Simulation summary

- La3Zn4Al4 (No. 71): r2SCAN meta-GGA total magnetic moment per atom 0.06 μB/atom
- CsRbAu2Se2 (No. 38): r²SCAN+rVV10 calculated bandgap 2.02 eV
- TlNpMoO6 (No. 163): r²SCAN+U size of the spin moment per neptunium atom with spin-orbit interaction included 1.22 Bohr magnetons, size of the spin moment per molybdenum atom with spin-orbit interaction included 0.47 Bohr magnetons, total spin mag. moment incl. SO coupling 1.92 μB per formula unit
- PrNi2Sb2 (No. 139): r2SCAN meta-GGA ε_1 at 633 nm -0.53, ε_2 at 633 nm 16